Compound & System & Theory & Remark & Isotropic part of the ¹¹⁵In hyperfine interaction [MHz] & Axial component of the ¹¹⁵In hyperfine tensor, (A∥ − a$_{iso}$)/2 [MHz] \\
\hline
bixbyite In$_2$O$_3$ & substitutional Cd impurity at the In site, charge 0, spin 1/2, on the In site with 6 O at a mean 2.19 Å, about C2 symmetry, nucleus: In with 6 O at 2.13 to 2.24 Å, 2.24 Å from the atom with the most spin, mean of 2 alike & PBEsol on HSE06 geometries & the isotropic part lacks core polarization & -56.4 & 0.26 \\